{"formula": "Ir1 Mg3 Zn2", "sg": "P2/m, #10", "xc": "DFT-r2SCAN", "ε_2^inter(3 eV)": 12, "ε_2^inter(5 eV)": 4.7}
{"formula": "CoNi3Cu", "sg": "R3m", "xc": "DFT-r2SCAN", "unscreened free-electron (Drude) plasma energy [eV]": 6.80, "lowest of the three principal unscreened plasma energies [eV]": 5.89, "energy of the lowest-lying plasmon [eV]": 11.41, "Q_LSP (−ε′/ε″) at 633 nm": 0.63, "solar absorptance of an opaque sample [%]": 27, "visible light transmittance of a 10 nm film [%]": 22}
{"formula": "Cl4 Co1 Cu1 Tl1", "sg": "I4̄, #82", "xc": "r2SCAN+U+rVV10", "mean atomic volume [Å^3/atom]": 26.5}
{"formula": "Al1 Hf1 Pd1 Pt1", "sg": "F4̄3m, #216", "xc": "DFT-r2SCAN", "unscreened free-electron (Drude) plasma energy [eV]": 4.99, "energy of the lowest-lying plasmon [eV]": 13.88, "Q_LSP (−ε′/ε″) at 633 nm": 0.38, "solar absorptance of an opaque sample [%]": 43, "visible light transmittance of a 10 nm film [%]": 46, "interband ε_2 averaged over 800–2500 nm": 33}